Computed values

[r²SCAN+rVV10] Cl adsorbed on clean Al(100), coverage 3.1 nm⁻², 1.27 nm² cell (remark: a rebuilt layer, which a real surface needn't reach; from a provisional projection): ⟨ICOHP⟩ of Cl–Al bonds, added Cl bound to 2 Al = -4.36 eV, average Cl–Al ICOBI of added Cl atoms coordinated to 2 Al = 0.54
[r²SCAN+rVV10] restructured amorphous Al2O3 surface bearing OH groups following uptake of 1.8 HCl per nm², 1.11 nm² cell (remark: a rebuilt layer, which a real surface needn't reach; from a provisional projection; one patch of a glass that a learned potential made): ⟨ICOHP⟩ of Cl–Al bonds, added Cl bound to 1 Al = -6.79 eV, average Cl–Al ICOBI of added Cl atoms coordinated to 1 Al = 0.76
[r²SCAN+rVV10] pristine AlN(10-10) after adsorption of 3.2 HCl/nm², 0.93 nm² cell (remark: from a provisional projection): ⟨ICOHP⟩ of Cl–Al bonds, added Cl bound to 1 Al = -7.17 eV, average Cl–Al ICOBI of added Cl atoms coordinated to 1 Al = 0.82